DFT results

With r²SCAN, we obtain for Mn interstitial at the 90° Shockley partial dislocation in Si in Fd-3m (Burgers vector 1/6⟨112⟩, line along ⟨110⟩, glide plane (111), core structure: glide set, with the single-period reconstruction, one defect per 15.4 Å of line) (remark: this method missed its lab check; the clean core has a lower form, which was corrected for) a binding energy to the dislocation (positive if they attract, Fermi level 0.08 eV above the valence band) of 0.45 eV and a binding energy to the dislocation (positive if they attract, Fermi level 0.59 eV above the valence band) of 0.60 eV.

With r²SCAN, we obtain for substitutional Ta on the Si site at a perfect screw dislocation in SiC in F-43m (Burgers vector 1/2⟨110⟩, line along ⟨110⟩, core structure: glide set, reconstructed with a double period, one defect per 12.3 Å of line) (remark: this method missed its lab check in Si) a binding energy to the dislocation (positive if they attract, Fermi level 0.28 eV above the valence band) of 1.22 eV and a binding energy to the dislocation (positive if they attract, Fermi level 1.72 eV above the valence band) of 1.34 eV.